DFT results

ωB97M(2)//PBE0-D3(BJ) gives the gas-phase reaction NiBr2 + SiH4 → NiHBr + SiH3Br (remark: not checked against measurements; the program warned about an electronic state) a ΔrH(298 K) of 85.9 kJ mol⁻¹.
PBEsol predicts that Hf migration by the interstitial mechanism in wurtzite ZnO in P63mc (path: the lowest for long-range travel within one plane, charge +4) (remark: not checked against measurements) has a lowest principal value of the elastic dipole difference, saddle point minus orientation-averaged ground state (positive = expansive) of -5.2 eV, a middle principal value of the elastic dipole difference between the transition state and the orientational average of the ground state, positive for expansion of -1.1 eV and a highest principal value of the activation elastic dipole tensor (saddle point minus orientation-averaged ground state, positive for expansion) of 5.4 eV.
r²SCAN predicts that an O atom (bonded to 1 In and 2 Ga; 3.00 Å from the defect) at an O vacancy (charge +2; the missing O was bonded to 2 In and 1 Ga; nearest metals Ga at 1.9 Å, In at 2.4 Å, In at 2.6 Å, Ga at 3.5 Å and Ga at 3.5 Å) in amorphous InGaZnO4 quenched at 270 K/ps (remark: not checked against measurements; a learned potential made the glass; without the cell's charged background, about 0.2 eV higher per unit of positive charge; with the core hole its sign may differ) has an initial-state contribution to the O 1s binding energy shift from the average over O atoms in the defect-free film of 0.37 eV and an O 1s binding energy shift in the initial-state approximation, relative to the same atom without the defect of 0.25 eV.
r²SCAN gives an O atom (bonded to 3 In and 1 Ga; 3.44 Å from the defect) at interstitial H (charge -1; as a hydroxyl; nearest metals In at 2.4 Å, In at 2.5 Å, Ga at 2.8 Å, In at 2.9 Å and In at 3.0 Å) in amorphous In-Ga oxide (In:Ga = 1:1) (remark: such values missed their lab check; a learned potential made the glass; it may ionize in a larger cell; metals trap two of the electrons, and in HSE06 such forms are almost never as stable as charge +1; includes a lasting rearrangement of the glass) a C_Q(¹⁷O) of 2.21 MHz and an EFG tensor asymmetry of 0.46.
rev-vdW-DF2//r2SCAN+rVV10 predicts that HfCl4 adsorbed on a full inhibitor layer of HCOOH (bound by HCOOH + NH2* → CHO2* + NH3; 4.3 per nm²), less one molecule per cell, on amorphous Si3N4 with 4.3 NH2 and 4.3 NH per nm² (1.16 nm² cell) (remark: not checked against measurements; one patch of a glass that a learned potential made; the slab has a lower form) has a non-dissociative adsorption energy (negative if bound) of -1.29 eV.
harmonic transition-state theory on RPBE//rev-vdW-DF2 gives SiCl3CH3* → CH3* + SiCl3* on the Si-terminated HfSi(210) surface (b < c < a) (remark: only an estimate, as no saddle converged; the reactant is unbound in this method, so this means little) a 200 °C forward rate constant, log10(k/s⁻¹) of -3.8, a 300 °C forward rate constant, log10(k/s⁻¹) of -1.2 and a 400 °C forward rate constant, log10(k/s⁻¹) of 0.7.
ωB97M-V//ωB97X-D3(BJ) predicts that the gas-phase dissociation SbFCl2⁻ → SbFCl⁻ + Cl (remark: not checked against measurements; a ground state's spin is unsure) has an energy of dissociation at 0 K of 3.55 eV.
PBEsol predicts that polar orthorhombic (Pca21) Hf0.5Zr0.5O2 with Zn on 3.12% of the cation sites and compensating vacancies on 1.56% of the O sites (stress-free, one quasi-random Zr16Hf15ZnO63 cell) (remark: not checked against measurements) has a computed bandgap (counting any defect levels) of 3.5 eV.
HISS gives an O vacancy near the interface of SiO2 on Si-strained Si0.75Ge0.25(001) (0.2 Å into the Si0.75Ge0.25 from interface 2, at a site bonded to 2 Si, Fermi level at the VBM of Si0.75Ge0.25, against O2 molecules) (remark: one site in one model; not checked against measurements) an E^f (q = +2) of 7.55 eV and an E^f (q = 0) of 5.71 eV.
PBEsol predicts that the band of the Si-C stretch of CH3 bonded to Si (mixed with the skeletal bend at Si bonded to C, two N and O; one mode per cell) at the reacting site after the step O-H* + SiMe2(NMe2)2 → O-SiMe(NMe2)2* + CH4 on alpha-cristobalite SiO2 (101) surface carrying 4.9 × 10¹⁴ single silanols/cm² (1.6 nm² cell) (remark: the product may have lower forms) has an average bond length for the stretching mode of 1.858 Å.
PBEsol predicts that niobium cluster containing 2 atoms, supported on tungsten(110) (lowest form found, unreacted with the surface) (remark: the same calculation in r2SCAN+rVV10 missed its lab check) has an energy gain per atom on clustering of isolated adatoms (positive if clustering is favorable) of 0.25 eV, a detachment energy of one atom to an isolated adatom of 0.49 eV and an energy per metal atom referenced to the bulk phase of the metal of 0.37 eV.
r2SCAN ΔSCF predicts that a pair made of silicon substituting for gallium and a vacant gallium site (Si_Ga–Va_Ga) in wurtzite GaN in P6_3mc (charge -2, atom: N with 1 Si at 1.69 Å and 2 Ga at 1.89 to 1.90 Å, 1.7 Å from the defect) (remark: such values missed their lab check) has a N 1s binding energy shift with respect to the pristine bulk of -1.50 eV, an initial-state N 1s binding-energy shift with respect to the pristine crystal of -1.79 eV and a ΔEB(N 1s) due to final-state effects (vs. the pristine host) of 0.29 eV.
r2SCAN on r2SCAN+rVV10 geometries predicts that an O atom (in C5O5W; bonded to C; one of 3 alike) of reacted W(CO)6 (split into C5O5W (on Co) and CO (on Co)) on bare Co(0001) surface (coverage 1.19 per nm²) (remark: other products may be lower) has an initial-state Bader charge of O (no core hole) of -1.12 e, a Bader charge of O with the core hole (hole charge included) of -0.73 e, a Bader electron gain ΔN of the adsorbate in response to core ionization (overestimates the transferred charge) of 0.91 and a difference between the highest and lowest initial-state O 1s shifts of like atoms of 0.28 eV.
LAK on r2SCAN geometries predicts that a Ga atom (bonded to 5 O; to 4 O without the defect; 3.47 Å from the defect) at an O vacancy (charge +2; the missing O was bonded to 3 Ga; nearest metals Ga at 2.4 Å, Ga at 2.5 Å, Ga at 2.6 Å, Ga at 3.5 Å and Ga at 3.5 Å) in amorphous Ga2O3 (a-Ga2O3) (remark: such values missed their lab check; a learned potential made the glass; includes a lasting rearrangement of the glass) has a ⁷¹Ga quadrupole coupling C_Q (eQV_zz/h) of -35.9 MHz.
ωB97M-V//ωB97X-D3(BJ) predicts that the gas-phase dissociation Si(NMe2)(OH) → Si(NMe2) + OH (remark: not checked against measurements) has a dissociation energy at 0 K of 5.21 eV.
CCSD(T)//ωB97X-D3(BJ) gives the gas-phase dissociative electron attachment e⁻ + WCl2Br2 → WCl2Br + Br⁻ (remark: not checked against measurements) a 0 K thermochemical threshold energy of -0.11 eV.
HSE06 gives Hf0.5Zr0.5O2 on Si(001) with a SiO2 interlayer (interface 2, the first interface of SiO2 with Hf0.5Zr0.5O2) (remark: one small model of the interface; this method missed its lab check) a valence band offset, VBM of amorphous SiO2 minus VBM of amorphous Hf0.5Zr0.5O2 of -0.37 eV and a conduction band minimum of amorphous Hf0.5Zr0.5O2 relative to the conduction band minimum of amorphous SiO2 of -1.79 eV.
rev-vdW-DF2 + harmonic transition-state theory gives O penetration into IrAl(110) (Al/Ir termination) (the most weakly bound atom of an adsorbed layer of 9.8 O atoms/nm² (5 per cell), with the others left on the surface, from its most stable site on the surface to that up to 2.15 Å deep) (remark: not checked against measurements; the saddle leads to a state with another adatom moved) a log10 k (k in s⁻¹) at 200 °C of -8.2, a log10 k (k in s⁻¹) at 300 °C of -4.6 and a log10 k (k in s⁻¹) at 400 °C of -2.0.
rev-vdW-DF2 predicts that the surface reaction CH3C(CH2)NCHC* → CH2C(CH2)NCHC* + H* on the Ni-terminated δ-Ni2Si(100) surface (axes b < a < c) (remark: not checked against measurements; the surface itself rearranges) has an energy of reaction with all species adsorbed separately of 0.32 eV.
LC-ωPBE-D3(BJ)/SMD//B3LYP-D4 predicts that the oxidation of the Ge–Si bond in Ge(OSiH3)(SiH3)2-SiH3 (a cluster model of SiGe beneath its native oxide) by HO2⁻ in aqueous solution (3 further explicit waters, etchant at 1 mol/L, multistep oxidation) (remark: this method missed its lab check; no saddle was found, so a constrained structure stands in for it) has a Gibbs free energy of the first transition state (Ge-O bond formation) relative to the separated reactants at 25 °C of 20.6 kJ mol⁻¹.
TASK on r2SCAN+rVV10 geometries predicts that the Mo(110)/wz-Al0.75Sc0.25N(0001)/Mo(110) heterostructure under short-circuit conditions (8 cation planes thick, ordered alloy with zigzag chains of the rarer cation, bcc Mo strained to fit the film, abrupt single-domain model) (remark: the same calculation in r2SCAN+rVV10 missed its lab check; the electrode is strained by up to 6.3%; includes any change in the interface's bonding) has an n-type SBH difference between polarization states (away from minus toward the electrode) of -0.87 eV.
RPBE//r2SCAN+rVV10 gives the reaction Al(CH3)2* + F* + CH4(g) → Al(CH3)3* + HF(g) at the added Al atom (originally bonded to 5 F) on α-AlF3(01-12) with one added AlF3 unit (1.92 nm² cell) (remark: not checked against measurements; a state may be metastable) a reaction energy of ligand uptake of 2.84 eV.
r2SCAN-D4//PBE0-D3(BJ) predicts that the gas-phase reaction GaCl2(NCO) → GaCl2 + NCO (remark: not checked against measurements) has an enthalpy of bond dissociation at 298 K of 383.7 kJ mol⁻¹.
HSE06-D3//r2SCAN+rVV10 predicts that HCl adsorbed on GaAs(100)-(2×2), ending in As-S pairs (coverage 0.78 per nm², intact) (remark: not checked against measurements) has an electronic adsorption energy ΔE_ads, exothermic negative of -0.41 eV.
scalar-relativistic MP2 predicts that the nitrogen–hafnium neutral-atom pair in isolation (lowest electronic state found, head-on collision, by centre-of-mass energy) (remark: not checked against measurements; lacks spin-orbit coupling, which matters here) has a minimum internuclear distance at a collision energy of 1 eV of 1.314 Å, a minimum internuclear distance at a collision energy of 3 eV of 1.278 Å, a minimum internuclear distance at a collision energy of 10 eV of 1.186 Å and a minimum internuclear distance at a collision energy of 30 eV of 1.042 Å.
r2SCAN on r2SCAN+rVV10 geometries gives an O atom (in CH3O3S; bonded to S) of reacted MeSO3H (split into CH3O3S (on Hf) and H (on O)) on a-HfO2 (6.7 OH/nm²) (coverage 0.84 per nm²) (remark: one small patch, and a learned potential made the glass; other products may be lower) an initial-state Bader charge of O (no core hole) of -1.35 e, a Bader charge of O with the core hole (hole charge included) of -0.75 e and a Bader electron gain ΔN of the adsorbate in response to core ionization (overestimates the transferred charge) of 0.12.
r2SCAN-D4//ωB97X-D3(BJ) predicts that the gas-phase dissociation MoCl(PMe3)2 → MoCl(PMe3) + PMe3 (remark: not checked against measurements) has a dissociation energy at 0 K of 0.93 eV.
r2SCAN+rVV10 gives tantalum substituting for indium (Ta_In) in zincblende InP in F-43m (remark: the spin is unsure) a no. of unpaired e⁻ (charge +2) of 0.0, a no. of unpaired e⁻ (charge +1) of 1, a no. of unpaired e⁻ (charge 0) of 2, a Ta local moment for q = +1 (PAW sphere) of 0.57 Bohr magnetons and a Ta local moment for q = 0 (PAW sphere) of 1.06 Bohr magnetons.
r2SCAN+rVV10 gives an O atom (bonded to C; one of 2 alike) of intact adsorbed CoCp(CO)2 on clean Si(100)-p(2×2) with buckled dimers (coverage 0.85 per nm²) (remark: partly dissociated, with a bond stretched by over 18%) a r(O-C) of 1.14 Å and a Δz above the uppermost heavy atom of the adsorbate-free surface of 2.2 Å.
r2SCAN on r2SCAN+rVV10 geometries gives a Si atom (bonded to 3 C and Cl) of intact adsorbed SiMe3Cl on bare Rh(111) (coverage 1.01 per nm²) (remark: at best metastable, as a reacted form is lower) an initial-state Bader charge of Si (no core hole) of 2.78 e, a Bader charge of Si with the core hole (hole charge included) of 1.83 e and a Bader electron gain ΔN of the adsorbate in response to core ionization (overestimates the transferred charge) of 0.48.
scalar-relativistic r2SCAN predicts that an isolated pair of neutral Ar and Rh atoms (lowest electronic state found, positive if the Rh end is positive) has a dipole moment at a separation of 0.25 Å of -0.10 D, a dipole moment at a separation of 0.3 Å of -0.32 D, a dipole moment at a separation of 0.35 Å of -1.16 D, a dipole moment at a separation of 0.4 Å of -1.69 D, a dipole moment at a separation of 0.45 Å of -1.95 D and a dipole moment at a separation of 0.5 Å of -1.80 D.
HSE06 gives an adatom of S on free-standing monolayer WS2 (2H) under 2% biaxial compression (remark: not checked against measurements) a binding energy of the free neutral atom to the sheet (positive if bound) of 1.50 eV.